We ran CCSD(T)//ωB97X-D3(BJ) on the bimolecular gas-phase exchange HfI₄ + Ga(CH₃)₃ → Hf(CH₃)I₃ + Ga(CH₃)₂I (remark: not checked against measurements) and found that its reaction enthalpy at 298 K is 20.9 kJ/mol.
We ran r2SCAN+rVV10 on a Cl atom (in C2H6ClSi; bonded to Si, and to Ti of the surface) of reacted SiMe2Cl2 (split into C2H6ClSi (on Si and Ti) and Cl (on Ti)) on pristine C54 TiSi₂(001) (adsorbate coverage of 0.64 per nm²) (remark: the thin slab distorts; the surface is metastable, as it has a lower form; other products may be lower) and found that its bond length Cl-Si is 2.19 Å, its bond length Cl-Ti (to the surface) is 2.57 Å and its height above the adsorbate-free surface's top heavy atom is 2.6 Å.
We ran HSE06-D3(BJ)//r2SCAN+rVV10 with a ωB97M-V cluster correction on the etch step (*Ge)2GeI2 + HI(g) → (*Ge)GeI3 + *GeH (HI breaking the Ge-Ge back bond; once the site has reacted with 1 HI) on Ge(100)-(2×1), with one H on each dimer atom (1.28 nm² cell) (remark: not checked against measurements) and found that its adsorption energy before reaction (negative if bound) is -0.32 eV and its reaction energy (from the separated reactants to the product) is -0.43 eV.
When the Ga(Si)–Feᵢ center in diamond cubic elemental silicon (ground-state structure at each charge state q) is calculated with DD-r2SCAN, the lowest principal value of the elastic dipole (positive if it expands the crystal) (charge +1, Fermi level at the valence band top) is 4.0 eV, the middle principal value of the elastic dipole (positive if it expands the crystal) (charge +1, Fermi level at the valence band top) is 5.3 eV and the highest principal value of the elastic dipole (positive if it expands the crystal) (charge +1, Fermi level at the valence band top) is 6.3 eV.
When an O atom (bonded to 3 Ga at 1.82 to 1.92 Å) in Ga₂O₃ with an amorphous structure (melt-quench model no. 7, without defects) is calculated with DFT-r2SCAN (remark: such values missed their lab check; a learned potential made the glass), the quadrupole coupling C_Q of ¹⁷O is 5.40 MHz and the field-gradient asymmetry η is 0.69.
We ran PBE0-D3(BJ)//ωB97X-D3(BJ) on the product complex of the gas-phase ligand exchange PtH(CH3)(cod) + AlH3 → PtH2(cod) + AlH2(CH3) (singlet; cod: 1,5-cyclooctadiene) (remark: not checked against measurements) and found that its enthalpy at 298 K relative to the separated reactants is -174.4 kJ/mol.
We ran HSE06 on r2SCAN geometries on a primary Sb recoil in antimony tritelluride (tetradymite, 140-atom cell, T = 0 K, lattice relaxed with r2SCAN+rVV10, knock-on atom with 6 Te neighbours, launched along [-1 0.13 0.87 0.07], 18° from pointing straight at a bonded neighbour, 0.9 Å miss distance from the Te atom 2.8 Å ahead, one MD trajectory, recoil energy 32.6 eV) (remark: not checked against measurements) and found that its energy stored in the relaxed damage is 2.93 eV.
When a Zn atom (bonded to 4 O; 2.41 Å from the defect) at interstitial H (charge -1; as H on metal; nearest metals Zn at 1.6 Å, In at 1.9 Å, Zn at 2.4 Å, Zn at 3.1 Å and Zn at 3.4 Å) in amorphous oxide of In and Zn in the atomic ratio 1:3 is calculated with LAK on r2SCAN geometries (remark: such values missed their lab check; a learned potential made the glass; usually not the lowest form at this charge; the sign means little, as η is near 1), the quadrupole coupling C_Q of ⁶⁷Zn is 30.6 MHz.